* triclinic Nb24YLa7O72 (P1): r²SCAN theoretical density 5.08 g/cm³, decomposition energy ΔE_d (compound minus competing phases) 27 meV atom⁻¹, crystal binding energy relative to isolated atoms 6.87 eV atom⁻¹
* tetragonal BeAg2SiTe4 (I-4): r²SCAN+rVV10 theoretical density 5.74 g/cm³, decomposition energy ΔE_d (compound minus competing phases) 4 meV atom⁻¹, crystal binding energy relative to isolated atoms 3.31 eV atom⁻¹
* trigonal V4SrBaN8 (P-31m): r²SCAN theoretical density 4.35 g/cm³, decomposition energy ΔE_d (compound minus competing phases) -34 meV atom⁻¹, crystal binding energy relative to isolated atoms 5.54 eV atom⁻¹
* monoclinic CdMg2Se3 (Cc): r²SCAN+rVV10 theoretical density 4.11 g/cm³, decomposition energy ΔE_d (compound minus competing phases) 17 meV atom⁻¹, crystal binding energy relative to isolated atoms 3.39 eV atom⁻¹
* cubic MgSc3O (Pm-3m): r²SCAN+rVV10 theoretical density 3.26 g/cm³, decomposition energy ΔE_d (compound minus competing phases) -22 meV atom⁻¹, crystal binding energy relative to isolated atoms 4.81 eV atom⁻¹, total density of states (TDOS) at E_F 0.51 per eV per atom
* monoclinic Cr4Sn3CP8O32 (Cm): r²SCAN+U theoretical density 3.92 g/cm³, decomposition energy ΔE_d (compound minus competing phases) 201 meV atom⁻¹
* monoclinic TaMg2N3 (C2/m): r²SCAN theoretical density 7.23 g/cm³, decomposition energy ΔE_d (compound minus competing phases) -84 meV atom⁻¹, crystal binding energy relative to isolated atoms 5.61 eV atom⁻¹
* Au(TeO3)Br (P-1): r²SCAN+rVV10 theoretical density 6.61 g/cm³, decomposition energy ΔE_d (compound minus competing phases) 89 meV atom⁻¹, crystal binding energy relative to isolated atoms 3.35 eV atom⁻¹
* rhombohedral calcium nitride bromide (R-3m): r²SCAN theoretical density 3.55 g/cm³, decomposition energy ΔE_d (compound minus competing phases) -126 meV atom⁻¹, crystal binding energy relative to isolated atoms 4.21 eV atom⁻¹
* tetragonal palladium(II) selenide (P42/mbc): r²SCAN theoretical density 7.66 g/cm³, decomposition energy ΔE_d (compound minus competing phases) -22 meV atom⁻¹, crystal binding energy relative to isolated atoms 3.70 eV atom⁻¹ [experimental value: PdSe (P42/m): density = 7.8 g/cm³]
* black phosphorus (Cmce): r²SCAN+rVV10 theoretical density 2.61 g/cm³, decomposition energy ΔE_d (compound minus competing phases) 0 meV atom⁻¹, crystal binding energy relative to isolated atoms 3.55 eV atom⁻¹ [experimental value: density = 2.69 g/cm³ (A17, 293 K), cohesive energy = 3.43 eV per atom (black phosphorus)]
* orthorhombic GaCoDy (Pnma): r²SCAN theoretical density 9.00 g/cm³, decomposition energy ΔE_d (compound minus competing phases) 25 meV atom⁻¹, total density of states (TDOS) at E_F 0.61 per eV per atom
* tetragonal ThBa2S6 (P42/nmc): r²SCAN theoretical density 4.71 g/cm³, decomposition energy ΔE_d (compound minus competing phases) -9 meV atom⁻¹, crystal binding energy relative to isolated atoms 5.01 eV atom⁻¹
* orthorhombic In2Ba (Imma): r²SCAN theoretical density 6.23 g/cm³, crystal binding energy relative to isolated atoms 2.93 eV atom⁻¹, total density of states (TDOS) at E_F 0.184 per eV per atom
* hexagonal Pb3La5 (P63/mcm): r²SCAN+rVV10 theoretical density 7.82 g/cm³, decomposition energy ΔE_d (compound minus competing phases) 1 meV atom⁻¹, crystal binding energy relative to isolated atoms 4.55 eV atom⁻¹, total density of states (TDOS) at E_F 0.51 per eV per atom
* monoclinic Rh2Sc3Y2 (C2/m): GGA-PBEsol theoretical density 5.59 g/cm³, decomposition energy ΔE_d (compound minus competing phases) 21 meV atom⁻¹, total density of states (TDOS) at E_F 1.25 per eV per atom
* orthorhombic Sn2WTh (Pnma): r²SCAN+rVV10 theoretical density 11.07 g/cm³, decomposition energy ΔE_d (compound minus competing phases) 455 meV atom⁻¹, crystal binding energy relative to isolated atoms 5.43 eV atom⁻¹, total density of states (TDOS) at E_F 0.80 per eV per atom
* orthorhombic NiBaGe (Pnma): r²SCAN theoretical density 5.90 g/cm³, decomposition energy ΔE_d (compound minus competing phases) -40 meV atom⁻¹, crystal binding energy relative to isolated atoms 4.07 eV atom⁻¹, total density of states (TDOS) at E_F 0.65 per eV per atom
* BiSc2O2 (I4/mmm): r²SCAN+rVV10 theoretical density 6.50 g/cm³, decomposition energy ΔE_d (compound minus competing phases) 13 meV atom⁻¹, crystal binding energy relative to isolated atoms 6.16 eV atom⁻¹, total density of states (TDOS) at E_F 0.11 per eV per atom
* breithauptite (NiSb) (P63/mmc): revTPSS theoretical density 8.78 g/cm³, total density of states (TDOS) at E_F 0.53 per eV per atom [experimental value: density = 8.74 g/cm³ (breithauptite, X-ray density)]
* Mg2Ni2Ta2O9 (P-3c1): r²SCAN+U theoretical density 6.97 g/cm³, decomposition energy ΔE_d (compound minus competing phases) 20 meV atom⁻¹
* monoclinic Cu3BaSi2 (C2/m): r²SCAN theoretical density 5.97 g/cm³, decomposition energy ΔE_d (compound minus competing phases) 66 meV atom⁻¹, crystal binding energy relative to isolated atoms 4.08 eV atom⁻¹, total density of states (TDOS) at E_F 0.41 per eV per atom
* La3CSb (P63/mmc): r²SCAN theoretical density 6.63 g/cm³, decomposition energy ΔE_d (compound minus competing phases) -3 meV atom⁻¹, crystal binding energy relative to isolated atoms 5.16 eV atom⁻¹, total density of states (TDOS) at E_F 0.72 per eV per atom
* monoclinic In2Ag2SiSe6 (Cc): r²SCAN+rVV10 theoretical density 5.57 g/cm³, decomposition energy ΔE_d (compound minus competing phases) -19 meV atom⁻¹, crystal binding energy relative to isolated atoms 3.48 eV atom⁻¹ [experimental value: density = 5.5941 g/cm³ (monoclinic, calculated from X-ray cell)]
* rock salt titanium carbide (Fm-3m): r²SCAN theoretical density 4.91 g/cm³, decomposition energy ΔE_d (compound minus competing phases) -47 meV atom⁻¹, crystal binding energy relative to isolated atoms 7.12 eV atom⁻¹, total density of states (TDOS) at E_F 0.12 per eV per atom [experimental value: density = 4.92 g/cm³ (cubic, theoretical), cohesive energy = 7.1 eV per atom (cubic, atomization energy from thermochemical data at 298 K)]
* collinsite (Ca2Mg(PO4)2·2H2O): r²SCAN theoretical density 2.97 g/cm³, decomposition energy ΔE_d (compound minus competing phases) -8 meV atom⁻¹, crystal binding energy relative to isolated atoms 5.09 eV atom⁻¹ [experimental value: density = 2.955 g/cm³ (collinsite, single crystal, calculated from X-ray cell)]
* V12Al3C8 (P63/mcm): GGA-PBEsol theoretical density 5.37 g/cm³, decomposition energy ΔE_d (compound minus competing phases) -12 meV atom⁻¹, total density of states (TDOS) at E_F 0.46 per eV per atom
* orthorhombic gallium phosphate (C2221): SCAN theoretical density 3.32 g/cm³ [experimental value: density = 3.26 g/cm³ (orthorhombic (pseudotetragonal), metastable modification, X-ray density)]
* beta-tin monosulfide: r²SCAN+rVV10 theoretical density 5.25 g/cm³, decomposition energy ΔE_d (compound minus competing phases) 23 meV atom⁻¹, crystal binding energy relative to isolated atoms 3.77 eV atom⁻¹ [experimental value: SnS (Pnma): cohesive energy = 682 kJ/mol (heats of formation); SnS (herzenbergite, Pnma): density = 5.2 g/cm³ (from X-ray cell)]
* monoclinic silver carbonate: r²SCAN theoretical density 6.10 g/cm³, decomposition energy ΔE_d (compound minus competing phases) -57 meV atom⁻¹, crystal binding energy relative to isolated atoms 4.50 eV atom⁻¹ [experimental value: density = 6.077 g/cm³ (given as specific gravity)]
* zinc silicate-III: r²SCAN theoretical density 4.27 g/cm³, decomposition energy ΔE_d (compound minus competing phases) 14 meV atom⁻¹, crystal binding energy relative to isolated atoms 4.96 eV atom⁻¹ [experimental value: Zn2SiO4 (rhombohedral, R-3): density = 4.2 g/cm³]
* triclinic MoTe6O6F30 (P-1): r²SCAN+D4 theoretical density 4.29 g/cm³, decomposition energy ΔE_d (compound minus competing phases) 15 meV atom⁻¹